Calculated properties

When an O atom (bonded to 2 In and 1 Ga; 3.23 Å from the defect) at an O vacancy holding two H (charge +2; as one H on metal and a hydroxyl; the missing O was bonded to 2 In and 1 Zn; nearest metals In at 2.0 Å, In at 2.3 Å, Zn at 2.7 Å, Ga at 3.4 Å and Ga at 3.6 Å) in glassy InGaZnO₄ is calculated with r²SCAN (remark: not checked against measurements; a learned potential made the glass; the structure isn't a minimum in HSE06; without the cell's charged background, about 0.2 eV higher per unit of positive charge; with the core hole its sign may differ), the ΔEB(O 1s, initial state) with respect to the pristine-film O average is -0.47 eV and the initial-state contribution to the O 1s binding energy shift, referenced to the same atom with no defect present is 0.03 eV.